First-principles data

[DD-PBE0 on HSE06 geometries] alpha-quartz SiO2 (P3221), Cu on Si's site, charge -1, spin 1, about C2 symmetry: net spin on all the Cu atoms = 1.28 electrons, net spin on all the O atoms = 0.70 electrons, net spin on all the Si atoms = 0.02 electrons